rhombohedral samarium oxyfluoride, (0001)-oriented surface, film thickness 12.8 Å
functional: GGA-PBEsol
mean nearest-neighbour (NN) spacing: 2.348 Å
separation of the film's two opposite outermost atomic planes: 11.04 Å
shortest interatomic distance: 2.280 Å

monoclinic Ge1 Mn1 S4 in No. 12, nanosheet, 1-layer slab
functional: PET-OMat-S (machine-learned potential)
remark: doubtful: it includes the strain energy of another functional's geometry
E_form: -0.42 eV/atom

tetragonal C1 Fe2 Mn1 Sc1 in No. 123
functional: PBEsol+DMFT
largest persistent d-electron local moment in the paramagnet: 1.362 μ_B
largest instantaneous d-electron local moment: 2.251 μ_B

rhombohedral Co4 Cu2 Ni1 in No. 160
functional: r²SCAN
unit-cell edge length a: 2.471 Å
unit cell dimension c: 43.51 Å
ρ: 9.130 g/cm³
mean nearest-neighbour (NN) spacing: 2.459 Å
shortest interatomic distance: 2.431 Å

rhombohedral Al1 Ga2 La4 in No. 166, (10-11)-oriented surface, film thickness 8.8 Å
functional: GGA-PBEsol
density of electronic states g(E) within roughly 0.2 eV on either side of the Fermi level: 0.778 states/eV per atom

rhombohedral As1 Hf1 P1 Zr1 in No. 160
functional: r²SCAN
density of electronic states g(E) within roughly 0.4 eV on either side of the Fermi level: 0.192 states/eV per atom

rhombohedral Co1 Ni2 Sn4 in No. 166, aluminum substitutional on nickel, 25% Al doping
functional: GGA-PBEsol
density of electronic states g(E) within roughly 0.4 eV on either side of the Fermi level: 0.550 states/eV per atom

monoclinic C4 Ge1 Si14 Sn1 in No. 6
functional: HSE
remark: doubtful: it includes the strain energy of another functional's geometry
ΔE_mix vs. R3m GeSi7C2 and R3m SnSi7C2: -2.452 meV atom⁻¹

monoclinic Ga1 P1 Rb1 in No. 12
functional: GGA-PBEsol
K_0: 29 GPa

tetragonal Al1 Ga4 Ni5 in No. 123, (110)-oriented surface, film thickness 6.1 Å
functional: DFT-LDA
calculated energy gap: 0.00 eV

Nb4ZnAlC2 in P-6m2, N substituting for C, 1 in 8
functional: r²SCAN
energy of substitution: -0.81 eV

monoclinic Pt7 Sn3 in No. 12, (100)-oriented surface, film thickness 22.8 Å
functional: HISS
calculated energy gap: 0.00 eV

Cu2CrSe4 in P-42m
functional: PBEsol+DMFT
calculated energy gap: 0.00 eV

tetragonal Cu1 Ir1 O4 in No. 109, neutral oxygen vacancy (next to 1 Cu and 2 Ir), 24-site supercell, all Δμ = 0 relative to the elemental phases
functional: DFT-LDA
remark: doubtful: it includes the strain energy of another functional's geometry
formation enthalpy: 3.76 eV

La12In3Ga in P4/mmm, Hf substituting for La (site 3 of 5), 1 in 24
functional: SG4
density of electronic states g(E) within roughly 0.4 eV on either side of the Fermi level: 1.208 states/eV per atom

tetragonal Cu6 La1 Si2 in No. 123, antimony substitutional on silicon, 12.5% Sb doping
functional: GGA-PBEsol
density of electronic states g(E) within roughly 0.4 eV on either side of the Fermi level: 0.367 states/eV per atom

Ga2BAs2Sb in Imm2, (100) surface, 9.7 Å film
functional: BLYP
conduction band minimum below the vacuum level: 3.95 eV

monoclinic B2 Ba2 Ca1 Pt7 in No. 12, neutral boron vacancy, 36-site supercell, all Δμ = 0 relative to the elemental phases
functional: r²SCAN
formation enthalpy: 1.26 eV

orthorhombic B2 Co5 Ga1 in No. 71
functional: GGA-PBEsol
calculated energy gap: 0.00 eV

cubic Au3 Se4 V1 in No. 215, chlorine substitutional on selenium, 1 in every 16 substituted
functional: GGA-PBEsol
M_tot per cell: 1 μ_B
maximum spin magnetic moment on a single atom: 0.996 μ_B

monoclinic Ba1 Cs2 I4 in No. 12, (010)-oriented surface, film thickness 5.1 Å
functional: r2SCAN+D4
conduction band minimum below the vacuum level: 1.68 eV

monoclinic Pd2 Pt4 V1 in No. 12, neutral antisite palladium on the platinum sublattice (next to 4 Pd, 6 Pt and 2 V), 28-site supercell, all Δμ = 0 relative to the elemental phases
functional: r²SCAN
formation enthalpy: 0.13 eV

trigonal C1 V2 in No. 164
functional: rev-vdW-DF2
remark: doubtful: the average over energy may be far from the value at the Fermi level itself, and can even change the other way
density of electronic states g(E) within roughly 0.4 eV on either side of the Fermi level: 0.638 states/eV per atom

tetragonal Mg6 O8 V1 Zn1 in No. 123
functional: r²SCAN
calculated widest band gap in the vicinity of the Fermi level: 1.968 eV
calculated energy separation between the highest filled and lowest empty states: 0.405 eV

orthorhombic Ag2 Ge1 Pb1 S4 in No. 40
functional: r²SCAN
unit-cell edge length a: 10.18 Å
unit-cell parameter b: 10.39 Å
unit cell dimension c: 6.895 Å

Ta3AlC2 in P63/mmc, Na substituting for Ta (3-fold site), 1 in 24
functional: HSE
density of electronic states g(E) within roughly 0.4 eV on either side of the Fermi level: 0.179 states/eV per atom

half-Heusler VCoGe, arsenic substitutional on germanium, 1 in every 8 substituted
functional: r2SCAN+rVV10
remark: doubtful: the moment doesn't fit the electron count, so bands are partly filled on this k-mesh
calculated widest band gap in the vicinity of the Fermi level: 0.791 eV
calculated energy separation between the highest filled and lowest empty states: 0.000 eV

rhombohedral Al6 C3 N2 in No. 166, bromine substitutional on nitrogen, 1 in every 8 substituted
functional: r²SCAN
energy of substitution: 5.74 eV

Ti3W4 in R-3m
functional: EAM (force field)
lowest zone-center optical phonon frequency (negative if imaginary): 125.1 cm-1

cubic Al2 Ni1 in No. 225
functional: MACE-MPA-0 (machine-learned potential)
speed of sound (longitudinal, polycrystalline): 6.562 km/s
polycrystalline transverse sound velocity: 3.546 km/s
Debye temperature (elastic): 475.6 K

triclinic Pb7 S6 Se2 Sn1 in No. 2, neutral lead vacancy (next to 3 S and 3 Se), 32-site supercell, all Δμ = 0 relative to the elemental phases
functional: SevenNet-l3i5 (machine-learned potential)
formation enthalpy: 1.28 eV

orthorhombic pentaniobium trisilicide (Nb5Si3) in No. 69, arsenic substitutional on silicon (9-fold site), 1 in every 12 substituted
functional: WC
density of electronic states g(E) within roughly 0.4 eV on either side of the Fermi level: 0.466 states/eV per atom